Calculated properties

[PET-OMat-S (machine-learned potential)] Ba2CeCrS6 (#123): formation energy = -1.40 eV/atom